Al3Rh5 [Cmmm]
functional: hybrid DFT (HSE06)
mean atomic volume: 13.4 Å^3/atom

TaNi7 [C2/m]
functional: EAM (force field)
mean atomic volume: 11.4 Å^3/atom

Bi2Ba2O5 [P2_1/c]
functional: N12
hole conductivity effective mass (directional harmonic mean): 1.576 m_0

Ru4SiGe [Pmc2_1]
functional: MACE-MPA-0 (machine-learned potential)
E_form: -0.24 eV atom⁻¹

Ga2ZnPt2 [P-3m1]
functional: PET-OMat-S (machine-learned potential)
mean atomic volume: 16.8 Å^3/atom

Bi3SbTe6 [R3m]
functional: r2SCAN+rVV10
cell parameter a: 4.370 Å
c lattice constant: 62.73 Å
volumetric mass density: 7.273 g cm⁻³
mean nearest-neighbour distance: 3.085 Å

Mo2ZrSe4Te2 [Cm], (010) plane strained biaxially by +3%, remaining dimensions unchanged
functional: DFT (r2SCAN)
D(E) averaged from about 0.2 eV below to about 0.2 eV above EF: 0.456 states/eV per atom

In2Cu2Pt2TiHf [I-4]
functional: DFT (r2SCAN)
mean atomic volume: 17.0 Å^3/atom